DFT results

a vacuum-separated HfO2 (110) slab containing 8 cation layers and constructed from the monoclinic structure (space group P21/c) (with 3 HCl taken up on each face per 38 Å² cell) was studied in r2SCAN+rVV10 (remark: not checked against measurements; some molecules are loosely bound and turn easily; sensitive to the arrangement of H), where its effective coordination number in cation layer 7 (counted from the face with the higher vacuum level) equals 6.8 and its effective coordination number in cation layer 8 (counted from the face with the higher vacuum level) equals 6.1. The band of the antisymmetric C-H stretch of CH3 bonded to N (the highest in wavenumber of 3 such; one mode per cell) at the reacting site after the step O-H* + Mo(NtBu)2(NMe2)2 → O-Mo(NtBu)2(NMe2)* + HNMe2 on alpha-cristobalite SiO2 (101) surface carrying 4.9 × 10¹⁴ single silanols/cm² (1.6 nm² cell) was studied in DFT-PBEsol (remark: such values missed their lab check in r2SCAN+rVV10; the product may have lower forms), where its harmonic wavenumber equals 3054 cm-1. Within r2SCAN+rVV10//rev-vdW-DF2, SiH3Br adsorbed on Si-terminated t-WSi2(112) (remark: the same calculation in rev-vdW-DF2 missed its lab check) is found to have an adsorption energy (negative if bound) of -0.42 eV and a formation energy (against SiH4(g), HBr(g) and H2(g)) of -1.19 eV. V_{C}–V_{C} in diamond (C) (charge 0, spin 1, about C2 symmetry, nucleus: C with 4 C at 1.54 to 1.55 Å, 2.43 Å from the atom with the most spin, mean of 2 alike) was studied in DD-PBE0 on HSE06 geometries (remark: the ground state is unsure; may be spin-contaminated), where its isotropic ¹³C hyperfine coupling a equals 13.9 MHz, its axial ¹³C hyperfine coupling b (A∥ = a + 2b) equals 2.02 MHz and its net spin on the atom (in its Voronoi cell) equals 0.031 electrons. substitutional Pt on the Si site 0.5 Å below the Si/Ti-terminated C54-TiSi2(131) surface (axes a < b < c) was studied in rev-vdW-DF2, where its height of Pt above the clean surface's top atoms equals -0.09 Å, its displacement of Pt from the lattice site equals 0.47 Å, its distance from Pt to the nearest Si equals 2.41 Å, its distance from Pt to the nearest Ti equals 2.62 Å, its Bader charge of Pt equals -1.15 e and its largest displacement of a host atom equals 0.20 Å. Within hybrid DFT (HSE06), lanthanum and cerium co-doped monoclinic HfO2 (P21/c) on 6.25% and 3.12% of cation sites respectively, with 1.56% of O sites vacant for charge compensation (stress-free, one quasi-random Hf29La2CeO63 cell) (remark: not checked against measurements) is found to have a mean optical permittivity of 4.29. An O atom (bonded to 1 In and 3 Zn; 3.54 Å from the defect) at an O vacancy (charge +2; the missing O was bonded to 1 Ga and 2 Zn; nearest metals Zn at 2.2 Å, Ga at 2.3 Å, Zn at 2.5 Å, Zn at 3.1 Å and Ga at 3.7 Å) in amorphous InGaZnO4 of low density (5.53 g/cm³) was studied in HSE06 on r2SCAN geometries (remark: such values missed their lab check; a learned potential made the glass), where its quadrupole coupling C_Q of ¹⁷O equals 2.84 MHz. gaseous CFCl3⁺ (doublet, in loosely held pieces, cation of: trichlorofluoromethane) was studied in ωB97X-D3(BJ), where its lowest Hirshfeld spin population on one Cl atom equals 0.00 and its highest Hirshfeld spin population on one Cl atom equals 1.